DFT results

Formula; System; Method; Remark; Result
amorphous InGaZnO4 quenched at 3 K/ps; "In atom (bonded to 6 O; 2.32 Å from the defect) at interstitial H (charge -1; as a hydroxyl; nearest metals In at 2.3 Å, Ga at 2.5 Å, In at 2.5 Å, Ga at 2.8 Å and Zn at 3.0 Å)"; r2SCAN meta-GGA; "such values missed their lab check, which had only other elements; a learned potential made the glass; metals trap two of the electrons, and in HSE06 such forms are almost never as stable as charge +1"; "quadrupole coupling C_Q of ¹¹⁵In -160 MHz; field-gradient asymmetry η 0.23"
gas-phase dissociative ionization e⁻ + Ru(cod)(CO)3 → Ru(CO)3 + cod⁺ + 2 e⁻; cod: 1,5-cyclooctadiene; B2GP-PLYP-D3(BJ)//ωB97X-D3(BJ); not checked against measurements; thermochemical threshold energy at 0 K 11.26 eV
a shorted capacitor of tetragonal (P4mm) BaTiO3 (001) between SrO-ended SrRuO3(001) electrodes; 17 cation planes thick, ending in TiO2, cubic perovskite SrRuO3 strained to fit the film, abrupt single-domain model, with Zr in place of all the outermost cations at its top interface; RPBE on r²SCAN+rVV10 geometries; "not checked against measurements; a band edge is near the Fermi level in r2SCAN+rVV10, so carriers may spill into the film"; difference between the polarities in the two interfaces' mean electron barrier (polarized up minus down) 0.31 eV
decomposition of surface-bound CH into carbon and H adatoms on Mo(110); -; harmonic transition-state theory on RPBE//rev-vdW-DF2; -; "log10 of the forward rate constant in s⁻¹ (200 °C) 0.9; log10 of the forward rate constant in s⁻¹ (300 °C) 3.0; log10 of the forward rate constant in s⁻¹ (400 °C) 4.5; log10 of the backward rate constant in s⁻¹ (300 °C, per site at unit coverages) 3.9"